Calculated properties

[OFR2] PbTlRh2Ca in I4mm, at 5 gigapascals: electronic density of states near the Fermi level (within about 0.2 eV) = 0.425 states/eV per atom